Computed values

monoclinic PdNi₃Ag₂Sn₂ in Pm ((010) in-plane biaxial strain of -0.75%) was studied in revTPSS, where its density of states within about 0.2 eV of the Fermi level equals 0.591 states/eV per atom.
cubic InS in Fm3̄m was studied in RPBE, where its density of states within about 0.2 eV of the Fermi level equals 0.494 states/eV per atom and its mean Fermi velocity equals 7.689 10⁵ m/s.
Within TPSS, cubic PtSiC in F4̄3m is found to have a density of states within about 0.2 eV of the Fermi level of 0.443 states/eV per atom and a mean Fermi velocity of 5.658 10⁵ m/s.
Within DFT-PBE, Pb2HfNbO6 in P4/mmm (-3% uniaxial strain along [100], other dimensions held) is found to have a density of states within about 0.2 eV of the Fermi level of 0.365 states/eV per atom, an energy relative to the unstrained cell of 14.05 meV/atom and a uniaxial stress, positive in tension of -11.28 GPa.
Within DFT-PBEsol, hexagonal Li₂MgGa in P6₃/mmc is found to have a density of states within about 0.2 eV of the Fermi level of 0.450 states/eV per atom, a shear modulus (Hill average) of 12.53 GPa, a Young's modulus (Hill average) of 33.17 GPa, an elastic constant C11 of 70.31 GPa, an elastic constant C12 of 36.90 GPa and an elastic constant C13 of 4.11 GPa.
Within PW91, tetragonal InZrCN in P4/mmm is found to have a density of states within about 0.2 eV of the Fermi level of 0.210 states/eV per atom and a mean Fermi velocity of 7.337 10⁵ m/s.
Within DFT-PBEsol, rhombohedral Co₂AgAl₂ in R3̄m is found to have a density of states within about 0.2 eV of the Fermi level of 0.905 states/eV per atom, a spin polarisation near the Fermi level of -54.16 %, a largest spin moment on one atom of 1.269 μB, a Drude plasma energy (mean over directions) of 4.598 eV, a Drude plasma energy (in the basal plane) of 4.721 eV and a Drude plasma energy (along c) of 4.344 eV.
cubic CsO in F4̄3m (P = 1 GPa) was studied in DFT-PBE, where its density of states within about 0.2 eV of the Fermi level equals 3.295 states/eV per atom, its mean Fermi velocity equals 0.904 10⁵ m/s and its enthalpy relative to the Immm structure equals 685.3 meV/atom.
orthorhombic FeNiB₂ in Pmc2₁ (under uniaxial strain of -0.8% in the [010] direction) was studied in DFT-PBEsol (remark: doubtful), where its density of states within about 0.2 eV of the Fermi level equals 0.227 states/eV per atom.
Within LDA+U, tetragonal GaSr₂VO₆ in P4/mmm (at the lattice parameters of ScSr₂VO₆) is found to have a density of states within about 0.2 eV of the Fermi level of 0.071 states/eV per atom.
tetragonal AuAlTeSe in P4/nmm ((001) in-plane biaxial strain of -1%) was studied in rev-vdW-DF2, where its density of states within about 0.2 eV of the Fermi level equals 0.230 states/eV per atom, its energy relative to the unstrained cell equals 2.387 meV/atom and its mean in-plane stress, positive in tension equals -1.523 GPa.
Within DFT-PBEsol, CsFe2SiAs in I4mm (+1% biaxial strain in the (001) plane) is found to have a density of states within about 0.2 eV of the Fermi level of 0.934 states/eV per atom, a spin polarisation near the Fermi level of -70.68 %, a largest spin moment on one atom of 1.321 μB, an energy relative to the unstrained cell of 0.715 meV/atom and a mean in-plane stress, positive in tension of 0.525 GPa.